{"formula": "gaseous SiH(NHtBu)2", "case": "name: bis(tert-butylamido)hydridosilicon", "xc": "ωB97X-D3(BJ)", "lowest Hirshfeld spin population on one tert-butylamido ligand": 0.08, "highest Hirshfeld spin population on one tert-butylamido ligand": 0.18}